| compound | space group | case | method | result |
|---|---|---|---|---|
| ordered Hf0.5Ti0.5Te2 | P-3m1 | - | PBE+D3(BJ) | calculated band gap 0.0 eV |
| Zr2N | P42/mnm | same cell size and shape as Ti2N | DFT-PBEsol | average DOS within approximately ±0.2 eV of the Fermi level 0.505 states/eV per atom |